Computed values

When ScNiCuAl intermetallic in F-43m is calculated with DFT-r2SCAN, the atomic volume is 14.1 Å³/atom.
When the lanthanum yttrium antimonide LaYSb in P4/nmm is calculated with r²SCAN+rVV10, the atomic volume is 31.1 Å³/atom.